DFT results

r2SCAN+rVV10 predicts that monoclinic CuAu2GeP2 (Pc) has a heat of formation of -0.08 eV atom⁻¹.

r2SCAN+rVV10 gives GaReI6 (P-1) a heat of formation of -0.28 eV atom⁻¹.

r²SCAN predicts that orthorhombic iron ruthenium oxide FeRuO4 (Cmmm) has a heat of formation of -1.33 eV atom⁻¹.

r2SCAN+rVV10 gives BiAl2O5 (Pnma) a heat of formation of -2.50 eV atom⁻¹.

r2SCAN+rVV10 predicts that hexagonal copper platinum sulfide CuPtS2 (P6_222) has a heat of formation of -0.19 eV atom⁻¹.

r²SCAN predicts that hexagonal hafnium oxide Hf3O5 (P6_3/mmc) has a heat of formation of -3.29 eV atom⁻¹.

r²SCAN predicts that orthorhombic CaRuSiSe5 (Pmmn) has a heat of formation of -0.68 eV atom⁻¹.

r²SCAN gives orthorhombic copper ruthenium oxide Cu2RuO4 (Imma) a heat of formation of -0.88 eV atom⁻¹.